ScY (R3̄m, #166), on the lattice of CeY by r²SCAN => electronic density of states near the Fermi level (within about 0.2 eV) 1.925 states/eV per atom, ⟨v_F⟩ 2.540 10⁵ m/s
AuCuSe₄V₂ (P6̄m2, #187), at 5 GPa by GGA-PBE => unit-cell edge length a 3.253 Å, cell length c 15.82 Å, density ρ 7.766 g cm⁻³, average nearest-neighbor distance 2.389 Å, minimum first-shell distance around V 2.443 Å, d_max from V to its first coordination shell 2.455 Å